Simulation summary

Compound & Case & Functional & Remark & Result \\
\hline
Si vacancy near the pseudomorphic Si$_{0.5}$Ge$_{0.5}$/Si(001) interface & 4.8 Å into the Si from interface 1, at a site bonded to 4 Si & HISS & one site in one model; one charge is only metastable; a nearby site is lower; a lower state of another sort isn't counted; the same calculation in HSE06 missed its lab check & transition level above valence band of Si0.5Ge0.5 (+2/+1) -0.33 eV \\
a Ge dangling bond (backed by two Si and one Ge) near the interface of SiO2 on relaxed Si0.5Ge0.5(001) & 0.6 Å into the Si0.5Ge0.5 from interface 2 & HISS & one site in one model; one charge is only metastable; the same calculation in HSE06 failed its lab check on Si and SiC & transition level above valence band of Si0.5Ge0.5 (+1/0) -0.26 eV \\
interstitial O near the interface of HfO2/SiO2 on Si0.5Ge0.5(001) strained to Si & 0.1 Å into the amorphous SiO2 from interface 1, the upper (001) face of Si0.5Ge0.5 against SiO2, bonded to 2 Si at charge 0, bonded to 2 Si at charge -2 & HSE06 & one site in one model; one charge is only metastable; the defect moves or rebonds away from this site; not converged with the cell's size; this method missed its lab check & transition level above valence band of Si0.5Ge0.5 (0/-2) 1.42 eV; transition level below conduction band of Si0.5Ge0.5 (0/-2) -0.68 eV; transition level above valence band of amorphous SiO2 (0/-2) 5.90 eV; transition level below conduction band of amorphous SiO2 (0/-2) 1.57 eV; transition level above valence band of amorphous HfO2 (0/-2) 5.12 eV; transition level below conduction band of amorphous HfO2 (0/-2) 0.43 eV \\